Simulation summary

| crystal | space group | functional | average volume per atom [Å3/atom] |
|---|---|---|---|
| In$_4$SSe$_2$Te | Pm, monoclinic | rev-vdW-DF2 | 30.9 |
| Sr3In2As4 | C2/m | r²SCAN | 30.4 |
| hafnium manganese arsenide (HfMn$_4$As$_2$) | P4$_2$/mnm, tetragonal | MACE-MPA-0 (machine-learned potential) | 13.6 |
| MgBeSi2As2P2 | C2 | PET-OMAD-S (machine-learned potential) | 19.7 |
| InAsP2Se6 | P21 | HSE06 | 28.7 |
| Sc5Co4Ga | P4/mmm | PET-OMat-S (machine-learned potential) | 16.0 |
| TaAu$_2$Cu intermetallic | P4mm, tetragonal | r²SCAN | 16.1 |
| Hg3Zn2Te5 | R3m | r²SCAN | 32.6 |
| magnesium cadmium sulfide (Mg$_2$Cd$_3$S$_5$) | Imm2, orthorhombic | PET-OMAD-S (machine-learned potential) | 23.8 |
| GeMo$_2$Si$_7$V$_2$ | Cm, monoclinic | PET-OMat-S (machine-learned potential) | 13.5 |
| Mo4W5Ir3Pt3Al9 | P1 | PET-OMAD-S (machine-learned potential) | 14.8 |
| In3Te2S2 | P-1 | r²SCAN | 26.8 |